Computed values

- diamond cubic Si, hydrogen in an interstitial position, D3d-symmetric defect, q = +1: PBEsol at r²SCAN's lattice mean distance from H to 2 Si neighbours (for the defect's H, 64-site cell, one k-point) 1.595 Å
- 4H-SiC, nitrogen atom occupying a carbon lattice site paired with hydrogen in an interstitial position, 4H structure, net charge 0, Cs-symmetric geometry: HSE06 at r²SCAN's lattice mean distance from H to 2 Si neighbours (for the defect's H) 1.671 Å, mean distance from N to 2 Si neighbours (for the defect's N) 1.847 Å